Simulation summary

r²SCAN run on rhombohedral Al2CO (R-3m), at p = 12 GPa finished: V/N = 9 Å³ per atom